Simulation summary

[r2SCAN+SOC] Ag2CaLi2As2 (space group R-3m), (10-11) surface plane, 7.5 Å thick layer: ionization potential = 3.53 eV
[PET-OMAD-S (machine-learned potential)] Au6AgSn5 (space group Pm), Zn substituting for Ag, 1 in 4: substitution energy = -0.49 eV
[PBEsol] Ta3S4 (space group P63/m), Se substitutional on S (SeS) (6-fold site), 1 of 16 replaced: substitution energy = 0.94 eV
[r2SCAN+SOC] AuCaBa2 (space group P4/mmm): density of states within about 0.4 eV of the Fermi level = 0.972 states/eV per atom
[HSE06] Zn3Ru, (100) slab, thickness ≈ 7 Å, Li substituted for the outermost Zn: density of states within about 0.2 eV of the Fermi level = 0.274 states/eV per atom, spin polarisation near the Fermi level = 34.04 %, largest spin moment on one atom = 1.048 μB
[PBEsol] Zr2VSe6, sheet: density of states within about 0.4 eV of the Fermi level = 0.444 states/eV per atom, spin polarisation near the Fermi level = 63.90 %, largest spin moment on one atom = 1.112 μB
[optPBE-vdW] GaMn4Ge (space group Cmcm) (remark: doubtful: it includes the strain energy of another functional's geometry): formation energy = 0.11 eV/atom
[optB88-vdW] ordered In0.25Ga0.75As0.25Sb0.75 (space group R3m), neutral In on the Sb site (InSb) (next to 3 Ga and 1 In), 32-atom supercell, referenced to the pure elements (remark: doubtful: it includes the strain energy of another functional's geometry): formation energy = 1.12 eV
[r²SCAN] ordered ZrZnGa0.5Al0.5 (space group P-6m2), (11-20) surface plane, 6.4 Å thick layer: work function = 4.59 eV
[r²SCAN] CoC4N2H4Cl2 (space group Cmmm): largest spin moment on one atom = 2.594 μB
[PBEsol] ordered Ta0.5Nb0.5N (space group P-62m), neutral vacant Ta site (VTa) (site 2 of 2), 36-atom supercell, referenced to the pure elements: formation energy = 3.71 eV
[r²SCAN] Ba3Sr3Mg3ZnHg2N3 (space group Pmmm): density of states within about 0.4 eV of the Fermi level = 0.620 states/eV per atom, highest zone-centre vibration of the computed cell = 563.1 cm⁻¹, energy of mixing from BaSrMgZnN and BaSrMgHgN in the Pmmm structure = 0.508 meV/atom
[LDA] InBiTe2 (space group R3m), (11-20) surface, 11.0 Å film (remark: doubtful: it includes the strain energy of another functional's geometry): surface energy = 0.44 J/m2
[optB88-vdW] Mo6TaTi2 (space group C2/m): density of states within about 0.2 eV of the Fermi level = 0.856 states/eV per atom
[HISS] Ac2S2Te (space group P-3m1), (11-20) surface plane, 4.8 Å thick layer: electron affinity = 2.32 eV
[LDA] ordered In0.5Al0.5As0.5Sb0.5 (space group Pmmn), neutral Al on the Sb site (AlSb), 32-atom supercell, referenced to the pure elements (remark: doubtful: it includes the strain energy of another functional's geometry): formation energy = 0.30 eV
[HSE06] Al4Ni2RhIr (space group P4/mmm), (110) surface plane, 6.2 Å thick layer: work function = 4.80 eV
[r²SCAN] Ga8AsN7 (space group Fm-3m): density = 7.135 g/cm³, mean distance to the nearest neighbour = 2.155 Å, lattice constant a = 8.795 Å, mean distance from N to its 6 nearest neighbours = 2.184 Å, mean distance from As to its 6 nearest neighbours = 2.314 Å
[HISS] VOF (space group P41212), (001) surface, 12.1 Å film: largest spin moment on one atom = 1.651 μB
[r²SCAN] NaCl-type CdSe, Hg substitutional on Cd (HgCd), 1 of 16 replaced (remark: doubtful): density of states within about 0.4 eV of the Fermi level = 0.173 states/eV per atom
[PBEsol] CoRu4Ta2Ti3 (space group P4mm): elastic constant C33 = 320.3 GPa, elastic constant C44 = 77.63 GPa, Poisson's ratio (Hill average) = 0.348, longitudinal speed of sound in a polycrystal = 5.571 km/s, transverse speed of sound in a polycrystal = 2.687 km/s, elastic Debye temperature = 369.9 K
[PBEsol] Ca5Pd2Ge (space group Fmmm), neutral Pd vacancy (site 2 of 2), 32-atom cell: density of states within about 0.4 eV of the Fermi level = 0.578 states/eV per atom
[PBEsol] In6PAs5 (space group R3), neutral As vacancy (site 3 of 3), 48-atom cell, from the pure elements (remark: doubtful): formation energy = 2.49 eV
[HSEsol] BaSrCrO4 (space group P21/m), (010) surface, 11.5 Å film: ionization potential = 4.78 eV
[r2SCAN-L] Zn3Zr3N (space group Fd-3m), vanadium substitutional on Zr, 1 of 12 replaced: density of states within about 0.4 eV of the Fermi level = 0.646 states/eV per atom
[optPBE-vdW] Mo9NbTa2 (space group Immm): formation energy = -0.11 eV/atom
[rVV10] TaTe2H (space group R3m), Br substitutional on Te (BrTe) (site 2 of 2), 1 of 32 replaced (remark: doubtful): substitution energy = 0.25 eV
[SG4] linzhiite (FeSi2), (101) surface plane, 11.9 Å thick layer (remark: doubtful: it includes the strain energy of another functional's geometry): surface energy = 1.97 J/m2
[r2SCAN+rVV10] CoCu4Al5 (space group C2/m), (100) surface, 20.0 Å film (remark: doubtful: it includes the strain energy of another functional's geometry): surface energy = 2.03 J/m2
[r2SCAN+rVV10] AuCuF5 (space group C2/c), neutral vacant Cu site (VCu), 28-atom supercell, referenced to the pure elements (remark: doubtful): formation energy = 5.09 eV
[r2SCAN+rVV10] CoMnO4 (space group Imma), Cr substitutional on Mn (CrMn), 1 of 4 replaced: net spin moment of the cell = 15.01 μB, largest spin moment on one atom = 2.653 μB
[r²SCAN] GaZnCo2Ir2Ti2 (space group P-4m2), Al substitutional on Zn (AlZn), 1 of 4 replaced: substitution energy = -1.46 eV